K3PO4 (Pnma): theory against experiment

Static dielectric constant. Calculations give 6.29 with r2SCAN meta-GGA. Measurements give 7.8 (at 2 MHz) and 7.75 (298 K, at 2 MHz).

Formation energy. Calculations give -2.393 eV/atom with r2SCAN meta-GGA. Experiment gives -1950.2 kJ/mol, or -2.5266 eV/atom (formation enthalpy, 298.15 K) and -1988.2 kJ/mol, or -2.5758 eV/atom (formation enthalpy, 298.15 K).

Density. Calculations give 2.63 g/cm³ with r2SCAN meta-GGA. In the lab it is 2.56 g/cm³ (orthorhombic, given as specific gravity).